First-principles data

scandium trialuminide (Al3Sc) (Pm-3m, no. 221), substitutional Zn impurity at the Sc site (Zn_Sc), rich conditions defined by equilibrium with the elemental solids or by vacancy formation energies falling to zero, other intermetallic or compound phases disregarded | PBEsol on r2SCAN geometries (remark: not checked against measurements) | dissolution energy of Zn from bulk Zn (Al-rich) 0.85 eV | dissolution energy of Zn from bulk Zn (Sc-rich) 2.75 eV
amorphous SiOC (9 at.% C, no H, modeled as Si42C10O64), one HCl molecule, most stable site in a single supercell, center 3.26 Å from the nearest unperturbed host atom, shortest guest–host distance d(H–O) = 2.03 Å | rev-vdW-DF2 on r2SCAN+rVV10 geometries (remark: not checked against measurements; the glass is a bond-switching model; for the intact gas, which may also react with the glass) | solution energy E_sol (gas-phase reference, negative = bound) -0.48 eV
amorphous SiO2 with one OH group to six Si, containing one interstitial Mg atom, charge state 0, averaged over the lowest-energy site in each cell | PBEsol on r2SCAN geometries (remark: not checked against measurements; the glass is a bond-switching model) | formation energy with μ_Mg = E(bulk Mg) -0.46 eV | E_sol vs. isolated Mg atom -2.18 eV
single interstitial Ru atom in a-LaAlO3, charge state 0, averaged over the lowest-energy site in each cell | DFT-r2SCAN (remark: not checked against measurements; a learned potential made the glass) | formation energy with μ_Ru = E(bulk Ru) 3.48 eV | E_sol vs. isolated Ru atom -2.79 eV
an extra Zn atom in amorphous SiO2 of low density, charge +1, Fermi level at mid-gap, mean over cells' lowest sites | HSE06 on r2SCAN geometries (remark: not checked against measurements; the glass is a bond-switching model) | E_sol vs. isolated Zn atom 0.85 eV
Ti2AlN (titanium aluminum nitride) (P63/mmc, no. 194), interstitial Ru atom (Ru_i) | RPBE on r2SCAN geometries (remark: not checked against measurements) | heat of solution of Ru from bulk ruthenium 1.54 eV
low-k organosilicate glass (SiCOH) with a 1:3 CH3:Si ratio (Si30C10O55H30 supercell), one NO molecule, most stable site in a single supercell, center 2.82 Å from the nearest unperturbed host atom, shortest guest–host distance d(O–H) = 2.70 Å | PBE0-D3(BJ) on r2SCAN+rVV10 geometries (remark: not checked against measurements; the glass is a bond-switching model; the search can miss sites where the gas takes an electron or reacts) | solution energy E_sol (gas-phase reference, negative = bound) -0.24 eV
single interstitial Mo atom in a-Ta2O5, in charge state +2, EF = (E_VBM + E_CBM)/2, averaged over the most favourable site per cell | PBEsol on r2SCAN geometries (remark: not checked against measurements; a learned potential made the glass; this method may prefer other sites) | formation energy with μ_Mo = E(bulk Mo) 0.62 eV | E_sol vs. isolated Mo atom -6.49 eV
elemental tantalum (Ta) (Im-3m, no. 229), vacancy-trapped fluorine, vacancy creation plus F insertion from a F2 gas reservoir, F–Ta coordination number 5 | r2SCAN+rVV10 on rescaled r2SCAN geometries (remark: not checked against measurements) | E_sol (no ZPE) -0.66 eV | solution energy including r2SCAN zero-point energy -0.65 eV
titanium disilicide (TiSi2) (Fddd, no. 70), sulfur trapped by the silicon vacancy, 5 Ti and 7 Si around the S atom, energy to form the vacancy counted, S2 gas as the S source, removed Si placed in a pure Si reservoir | r2SCAN+rVV10 on rescaled r2SCAN geometries (remark: not checked against measurements) | E_sol (no ZPE) -1.02 eV | solution energy including r2SCAN zero-point energy -0.99 eV
W2C (P-31m), interstitial Co | DFT-r2SCAN (remark: not checked against measurements) | heat of solution of Co from bulk cobalt 2.71 eV
a-Si4O5N2, one Xe atom, most stable site in a single supercell, center 2.12 Å from the nearest unperturbed host atom, shortest guest–host distance d(Xe–O) = 3.06 Å | r2SCAN+rVV10 (remark: not checked against measurements; a learned potential made the glass; bonds of the glass change) | solution energy E_sol (gas-phase reference, negative = bound) 0.25 eV | ΔZPE of dissolution 0.01 eV
Si36O75H6 model of amorphous SiO2 with a 1:6 OH-to-Si ratio, one Ar atom, most stable site in a single supercell, center 3.01 Å from the nearest unperturbed host atom, shortest guest–host distance d(Ar–O) = 3.11 Å | r2SCAN+rVV10 (remark: not checked against measurements; the glass is a bond-switching model) | solution energy E_sol (gas-phase reference, negative = bound) -0.25 eV | ΔZPE of dissolution 0.01 eV
TiAlN2 (titanium aluminum nitride) (I41/amd, no. 141), substitutional Mo impurity at the Ti site (Mo_Ti), alloy with an ordered atomic arrangement | RPBE on r2SCAN geometries (remark: not checked against measurements) | E_sol(Mo), μ_Mo = E_bulk(Mo), μ_Ti = E_bulk(Ti) 2.64 eV
amorphous SiO2 of ordinary density, built by bond switching, one H2O molecule, at one cell's lowest site, centred 2.93 Å from the nearest atom of the undisturbed glass, closest contact H to O 2.04 Å | rev-vdW-DF2 on r2SCAN+rVV10 geometries (remark: not checked against measurements; the glass is a bond-switching model) | solution energy E_sol (gas-phase reference, negative = bound) -0.47 eV
Rh (Fm-3m), interstitial N, most stable site, N next to 6 Rh, N taken from NH3 with release of H2 | r2SCAN+rVV10 on rescaled r2SCAN geometries (remark: the same calculation in r2SCAN missed its lab check on heats of solution) | E_sol (no ZPE) 2.66 eV | solution energy including r2SCAN zero-point energy 2.23 eV